Ti2Co, (001) film, about 10 Å thick ({100} on the underlying cubic axes), with Nb for the outermost Ti by MS-PBEl -> theoretical band-gap energy 0.0 eV